## Bi2Sb2SeTe5 (space group Pm), nanosheet, number of layers: 3
LDA results
conduction-band effective mass: 0.08 m_e

## La3ScIn2 (space group P-3m1), (10-10) surface, 14.4 Å film
PBE results
N(E) within ~0.2 eV of EF: 1.285 states/eV per atom

## OSn, nanosheet
r²SCAN+rVV10 results
remark: doubtful: the cells may differ in a second way, such as a distortion that only some of them made, so their differences needn't come from the stated change
ionization potential (IP): 5.67 eV

## BaClBr (space group P4/nmm), (100) surface, 7.4 Å film
PBE results
surface energy per unit area: 0.19 J m-2